Computed values

DD-RSH-CAM gives Cu on Hf's site in HfO2 (space group Pca21) (remark: a further charge may be stable; this method missed its lab check) a highest stable charge of 1 e.
BEEF-vdW on rev-vdW-DF2 geometries gives an ordered monolayer of the thiol C11H25NS (R-SH → RS* + ½ H2, R = 11-aminoundecyl) on pristine Ni(111) (molecular coverage 3.85 nm⁻², 1 per periodic cell) (remark: not checked against measurements) a reaction energy per molecule (from the uncoated surface and the gas, negative if favourable) of -1.95 eV and a work function of the uncoated surface of 5.28 eV.